formula & symmetry & case & theory & result \\
\hline
CsMgF3 & Pm-3m & - & GGA-PBE & electron effective mass m* 0.44 m₀ \\
Pb$_{3}$C$_{2}$Ge & P3m1, #156 & external pressure of 3 GPa & r²SCAN & volume 21.7 Å³/atom \\